Q: What does PBE give for hexagonal YLaCl₆ (#174) (remark: doubtful: it includes the strain energy of another functional's geometry)?
A: The ΔH_mix relative to LaCl₃ (P63/m) and YCl₃ (P63/m) is 11.21 meV atom⁻¹.